First-principles data

Formula; Symmetry; Case; Functional; Remark; Result
B2 AgLa; -; -; DFT (PBEsol); -; "electronic DOS in a window of about ±0.2 eV centered on the Fermi energy 1.083 states/eV per atom; average electron speed at the Fermi level 4.615 10⁵ m/s"
In3Te(11-20) surface; R-3m, No. 166; film thickness 8.2 Å; TM; -; electronic DOS in a window of about ±0.2 eV centered on the Fermi energy 0.405 states/eV per atom
Ag3SiTe4(110) surface; Pmn21, No. 31; film thickness 11.3 Å; DFT-LDA; -; electronic DOS in a window of about ±0.2 eV centered on the Fermi energy 0.620 states/eV per atom
SnNi2Ce2(001) surface; Immm, No. 71; film thickness 3.9 Å; r2SCAN meta-GGA; -; "electronic DOS in a window of about ±0.2 eV centered on the Fermi energy 3.588 states/eV per atom; near-E_F spin polarization 96.37 %; highest spin moment of any atom 0.865 μB"
ZnLaSi(110) surface; I41md, No. 109; film thickness 7.5 Å; r2SCAN meta-GGA; -; electronic DOS in a window of about ±0.2 eV centered on the Fermi energy 0.540 states/eV per atom
TaHfCN(11-20) surface; P3m1, No. 156; film thickness 9.3 Å; DFT (PBEsol); -; electronic DOS in a window of about ±0.2 eV centered on the Fermi energy 0.491 states/eV per atom
AuPd5Mg4(110) surface; P4/mmm, No. 123; film thickness 4.5 Å; DFT (PBEsol); doubtful; electronic DOS in a window of about ±0.2 eV centered on the Fermi energy 0.297 states/eV per atom
Zn4Pd5Ta(110) surface; P4/mmm, No. 123; film thickness 6.0 Å; r2SCAN meta-GGA; -; electronic DOS in a window of about ±0.2 eV centered on the Fermi energy 0.360 states/eV per atom